According to HSE06, the (110) surface of TiCo2Al2 (I4mm) (11.9 Å film) has a density of states N(E) averaged over approximately E_F ± 0.2 eV of 0.411 states/eV per atom.

At the HSEsol level, NbNi2 (Cmcm) shows a density of states N(E) averaged over approximately E_F ± 0.2 eV of 0.366 states/eV per atom.

According to HSE12s, the (100) Sc5SnTe5 surface (C2/m) (film thickness 12.2 Å) has a density of states N(E) averaged over approximately E_F ± 0.2 eV of 0.354 states/eV per atom.

At the r²SCAN+D4+SOC level, the (110) MgLaCuZn surface (F-43m) (film thickness 9.7 Å) shows a density of states N(E) averaged over approximately E_F ± 0.2 eV of 0.557 states/eV per atom.

According to LDA, Au3Zn (P-6m2) has a density of states N(E) averaged over approximately E_F ± 0.2 eV of 0.303 states/eV per atom and a ⟨v_F⟩ of 9.860 10⁵ m/s.

According to r²SCAN, the (11-20) surface of CoCuSnBi (P3m1) (6.1 Å film) has a density of states N(E) averaged over approximately E_F ± 0.2 eV of 0.779 states/eV per atom.

According to r²SCAN, the (100) surface of Fe3RhPd2 (Cmmm) (3.8 Å film) has a density of states N(E) averaged over approximately E_F ± 0.2 eV of 0.908 states/eV per atom, a spin polarization ratio near the Fermi energy of -68.46 % and a maximum atom-resolved spin moment of 3.316 μB.

According to rev-vdW-DF2, the (100) SrNiGe3 surface (I4mm) (film thickness 8.7 Å) (remark: doubtful) has a density of states N(E) averaged over approximately E_F ± 0.2 eV of 0.430 states/eV per atom.

According to HSE06, the (001) CrCuAl surface (P4/nmm) (film thickness 8.4 Å) has a density of states N(E) averaged over approximately E_F ± 0.2 eV of 0.343 states/eV per atom.

At the r²SCAN+rVV10 level, BaPd2GeAs (I4/mmm) (remark: doubtful) shows a density of states N(E) averaged over approximately E_F ± 0.2 eV of 0.350 states/eV per atom.

According to PBEsol, the (110) Pt3AuZn2 surface (P4/mmm) (film thickness 4.0 Å) has a density of states N(E) averaged over approximately E_F ± 0.2 eV of 0.483 states/eV per atom.

At the HSE06 level, Rh4CuAl5 (P4/mmm) shows a density of states N(E) averaged over approximately E_F ± 0.2 eV of 0.177 states/eV per atom.

At the PBEsol level, the (110) surface of Sc4ZrRh (C2/m) (6.3 Å film) shows a density of states N(E) averaged over approximately E_F ± 0.2 eV of 1.168 states/eV per atom.

At the rMS-RPBEl level, the (010) Pd3Sb2 surface (Ibam) (film thickness 21.7 Å) shows a density of states N(E) averaged over approximately E_F ± 0.2 eV of 0.386 states/eV per atom.

At the r²SCAN level, NaCl-type DyS (remark: not the ground state) shows a density of states N(E) averaged over approximately E_F ± 0.2 eV of 2.976 states/eV per atom, a ⟨v_F⟩ of 0.719 10⁵ m/s, a spin polarization ratio near the Fermi energy of -91.09 % and a maximum atom-resolved spin moment of 4.327 μB.

According to r²SCAN+SOC, the (110) surface of ScZrPtPd (F-43m) (4.6 Å film) has a density of states N(E) averaged over approximately E_F ± 0.2 eV of 0.804 states/eV per atom.

At the WC level, a (001) slab of CoSe2 (approximately 10 Å thick) shows a density of states N(E) averaged over approximately E_F ± 0.2 eV of 0.765 states/eV per atom.

At the r²SCAN level, the (110) RhCu5 surface (P4/mmm) (film thickness 11.0 Å) shows a density of states N(E) averaged over approximately E_F ± 0.2 eV of 0.737 states/eV per atom.

According to r²SCAN, the (001) NiVO4 surface (C2/m) (film thickness 18.0 Å) has a density of states N(E) averaged over approximately E_F ± 0.2 eV of 0.190 states/eV per atom, a spin polarization ratio near the Fermi energy of 96.60 % and a maximum atom-resolved spin moment of 1.002 μB.

At the HSE06 level, a (10-10) slab of Sc3NiAl3Si2 (thickness: approx. 11 Å, indexing: ordered cell, substitution: Mg for outermost Sc) shows a density of states N(E) averaged over approximately E_F ± 0.2 eV of 0.319 states/eV per atom.

According to v2-sregTM, NdRhSi3 (I4mm) has a density of states N(E) averaged over approximately E_F ± 0.2 eV of 0.398 states/eV per atom, a spin polarization ratio near the Fermi energy of 20.78 % and a maximum atom-resolved spin moment of 2.867 μB.

At the MS-B86bl level, Ta2NbSi2 (P4/mbm) shows a density of states N(E) averaged over approximately E_F ± 0.2 eV of 0.595 states/eV per atom.

At the WC level, Pt4Cu5 (I4/mmm) shows a density of states N(E) averaged over approximately E_F ± 0.2 eV of 0.736 states/eV per atom.

At the PBEsol level, the (110) surface of RhPt2Al3 (P4/mmm) (10.3 Å film) shows a density of states N(E) averaged over approximately E_F ± 0.2 eV of 0.307 states/eV per atom.

At the LDA level, the (010) RbKPt2O4 surface (Amm2) (film thickness 4.7 Å) shows a density of states N(E) averaged over approximately E_F ± 0.2 eV of 0.521 states/eV per atom.

At the r²SCAN level, SrScP (P4/nmm) shows a density of states N(E) averaged over approximately E_F ± 0.2 eV of 0.708 states/eV per atom.

According to PBEsol, the (11-20) InVSe2 surface (P-6m2) (film thickness 6.6 Å) has a density of states N(E) averaged over approximately E_F ± 0.2 eV of 0.534 states/eV per atom.

According to r²SCAN, BaRhPdBi2 (P21/m) has a density of states N(E) averaged over approximately E_F ± 0.2 eV of 0.578 states/eV per atom.

According to HSE06, YPtAg (Cmcm) has a density of states N(E) averaged over approximately E_F ± 0.2 eV of 0.369 states/eV per atom.

According to LDA, the (110) CoNi2Sn4 surface (C2/m) (film thickness 7.6 Å) has a density of states N(E) averaged over approximately E_F ± 0.2 eV of 0.788 states/eV per atom.

At the PBEsol level, the (110) La8Ag2Al surface (C2/m) (film thickness 9.8 Å) shows a density of states N(E) averaged over approximately E_F ± 0.2 eV of 1.367 states/eV per atom.

At the r²SCAN+rVV10 level, the (001) NiCu3 surface (Pmmn) (film thickness 12.9 Å) (remark: doubtful) shows a density of states N(E) averaged over approximately E_F ± 0.2 eV of 0.411 states/eV per atom.